Simulation summary

amorphous SiO2 with 4.1 OH per nm², pentakis(dimethylamido)tantalum adsorbed on a full inhibitor layer of bis(dimethylamino)dimethylsilane (bound by SiMe2(NMe2)2 + H* → SiC4H12N* + C2H7N; 2.1 per nm²), less one molecule per cell,, 1.45 nm² cell / r2SCAN+rVV10 (remark: not checked against measurements; one patch of a glass that a learned potential made; the reference layer relaxed to a lower form; the slab has a lower form) / energy of molecular adsorption, with negative values meaning bound: -0.85 eV